Calculated properties

## monoclinic HfO2(001) between Ti3AlC(001) electrodes, Al atom (bonded to 1 O at 1.86 Å and 7 Ti at 2.79 to 3.07 Å; bonded to the added O; in the electrode's outer plane) at interstitial O (1.9 Å into the monoclinic HfO2(001) from the electrode's outer plane) in a stack
PBEsol ΔSCF on r²SCAN geometries results
remark: atoms' shifts narrowly missed their lab check; one small model of the interface; the stack's own moments are left out; the frozen core made Al's shifts 12% off in test molecules
core-level Al 2p binding-energy shift (relative to the same atom without the defect): 0.55 eV
initial-state part of the Al 2p shift (relative to the same atom without the defect): 0.31 eV
final-state (screening) part of the Al 2p shift (relative to the same atom without the defect): 0.24 eV

## rhombohedral LaAlO3 (R-3c), F on O's site next to N on O's site, charge 0, atom: Al with 4 O at 1.83 to 1.90 Å, 1 N at 1.88 Å and 1 F at 2.08 Å, 1.9 Å from the defect
HSE06 ΔSCF on r²SCAN geometries results
remark: such values missed their lab check, which had only other elements
core-level Al 2p binding-energy shift (relative to the perfect crystal): -0.24 eV

## wurtzite AlN (P63mc), Ga_Al–N_i, charge -3, atom: Al with 5 N at 1.85 to 2.06 Å, 2.0 Å from the defect
r²SCAN ΔSCF results
remark: such values missed their lab check, which had only other elements
core-level Al 2p binding-energy shift (relative to the perfect crystal): -1.95 eV
initial-state part of the Al 2p shift (relative to the perfect crystal): -1.84 eV
final-state (screening) part of the Al 2p shift (relative to the perfect crystal): -0.11 eV

## α-Al2O3, F_O–Y_Al, charge -1, atom: Al with 1 F at 1.72 Å and 5 O at 1.85 to 1.97 Å, 1.7 Å from the defect
r²SCAN ΔSCF results
remark: such values missed their lab check, which had only other elements
core-level Al 2p binding-energy shift (relative to the perfect crystal): -0.38 eV
initial-state part of the Al 2p shift (relative to the perfect crystal): -0.21 eV
final-state (screening) part of the Al 2p shift (relative to the perfect crystal): -0.17 eV